First-principles data

At the PBEsol+SOC level, a (0001) surface slab of In3Ni2 (roughly 11 Å in thickness, outermost In sites occupied by Al) (remark: doubtful) shows a density of states within about 0.2 eV of the Fermi level of 0.373 states/eV per atom.
At the DFT (PBEsol) level, CdScInO4 (R3m) shows a lattice constant a of 3.448 Å and a lattice constant c of 27.78 Å.
According to r²SCAN+SOC, the neutral C vacancy in NbTaC2 (R-3m) (28-atom cell, μi = μi(pure element)) (remark: doubtful: it includes the strain energy of another functional's geometry) has a formation energy of 0.51 eV.
At the optB88-vdW level, SiGe (P63/mmc) shows a calculated smallest direct gap of 0.737 eV.
At the PET-OMAD-S+D3(BJ) (machine-learned potential) level, the β-Ga2Se3(010) surface (film 6.0 angstroms in thickness) shows a surface energy of 0.61 J/m².
At the r2SCAN meta-GGA level, Ge2SnN4 (Pm) shows a mean electron effective mass of 0.20 electron masses.
According to DFT-LDA, MoWSSe3 (Pmn21) has a calculated band gap of 0.72 eV.
At the PW91 level, the wurtzite AlN(10-10) surface (film 8.1 angstroms in thickness) shows an ionization potential of 5.68 eV. When AlN (P63mc) is measured, the ionisation energy is 9.5 eV (air-exposed epitaxial film, unchanged after sputter and anneal, synchrotron ARUPS).
At the PBE+D3(BJ) level, a sheet of Bi4S3Se3 (C2/m) (2 layers) shows a mean distance to the nearest neighbour of 2.806 Å, a height between the outermost atoms of 16.57 Å and a mean spacing of the layers of 9.462 Å.
According to DFT (PBEsol), the ReTiSi(10-10) surface (P-62m) (film 13.7 angstroms in thickness) has a surface energy of 3.04 J/m².
According to DFT (PBE), CaSi2 (Fddd) (remark: doubtful) has a density of states within about 0.4 eV of the Fermi level of 0.270 states/eV per atom.
According to DFT (PBEsol), the D011 Al3Ni(010) surface (film 3.7 angstroms in thickness) has a mean distance to the nearest neighbour of 2.408 Å, a distance between the film's outermost nuclei of 2.777 Å and a shortest distance between two atoms of 2.388 Å.